* an extra Ca atom in amorphous Al3O3N, charge 0, mean over cells' lowest sites: PBEsol on r2SCAN geometries (remark: not checked against measurements; a learned potential made the glass) solution energy (against bulk Ca) -0.20 eV, solution energy (against a free Ca atom) -2.30 eV
* Ta$_2$N (space group P$\bar{3}$1m), point defect Rh$_{\mathrm{N}}$, most stable of the symmetry-inequivalent sites, chemical-potential limits from the pure elements or the onset of spontaneous vacancies, other compounds neglected: RPBE on r2SCAN geometries (remark: not checked against measurements) solution energy (Ta-rich, Rh from bulk Rh) 3.67 eV, solution energy (N-rich, Rh from bulk Rh) 6.02 eV
* Ti$_2$AlN (space group P6$_3$/mmc), point defect Ta$_{\mathrm{Al}}$: optB86b-vdW on r2SCAN geometries (remark: not checked against measurements) solution energy (against bulk Ta and bulk Al) 1.34 eV
* NbSi$_2$ (space group P6$_2$22), point defect Re$_{\mathrm{Si}}$: DFT-r2SCAN (remark: not checked against measurements) solution energy (against bulk Re and bulk Si) 2.57 eV
* amorphous Hf2Si2O5N2, one H2O molecule, at one cell's lowest site, centred 2.15 Å from the nearest atom of the undisturbed glass, closest contact H to O 1.29 Å: PBE0-D3(BJ) on r2SCAN+rVV10 geometries (remark: not checked against measurements; a learned potential made the glass; for the intact gas, which may also react with the glass) solution energy (from the free gas, negative if bound) -0.83 eV
* Zn atom dissolved interstitially in amorphous Ru$_{50}$Zr$_{50}$, geometry-optimized from the largest cavities, site average: DFT-r2SCAN (remark: not checked against measurements; a learned potential made the glass) solution energy (against bulk Zn) -0.10 eV, solution energy at the easiest hop's saddle (against bulk Zn) 0.72 eV
* TiAl3 (space group I4/mmm), Sc on Ti's site, rich limits set by the pure elements or spontaneous vacancies, ignoring other compounds: optB86b-vdW on r2SCAN geometries (remark: not checked against measurements) solution energy (Ti-rich, Sc from bulk Sc) 0.23 eV, solution energy (Al-rich, Sc from bulk Sc) -1.38 eV
* Al (space group Fm$\bar{3}$m), point defect Ir$_{\mathrm{Al}}$: DFT-r2SCAN (remark: not checked against measurements) solution energy (against bulk Ir) -2.06 eV
* an extra W atom in amorphous Al3O3N, charge +4, Fermi level at mid-gap, mean over cells' lowest sites: DFT-r2SCAN (remark: not checked against measurements; a learned potential made the glass) solution energy (against bulk W) 4.76 eV, solution energy (against a free W atom) -3.17 eV
* Ge atom dissolved interstitially in amorphous Si$_2$N$_2$O, defect charge 0, energetically preferred site of each cell, arithmetic mean over cells: DD-PBE0 on r2SCAN geometries (remark: not checked against measurements; a learned potential made the glass; the guest binds to a flaw of the glass in some cells) solution energy (against a free Ge atom) -2.11 eV
* Ni$_3$Si (space group Pm$\bar{3}$m), point defect Mn$_{\mathrm{Ni}}$: RPBE on r2SCAN geometries (remark: not checked against measurements) solution energy (against bulk Mn and bulk Ni) 0.28 eV
* NiAl (space group Pm$\bar{3}$m), point defect Re$_{\mathrm{Ni}}$, chemical potentials bounded by the elemental phases or spontaneous vacancy formation, competing compounds not considered: RPBE on r2SCAN geometries (remark: not checked against measurements) solution energy (Ni-rich, Re from bulk Re) 1.33 eV, solution energy (Al-rich, Re from bulk Re) 0.29 eV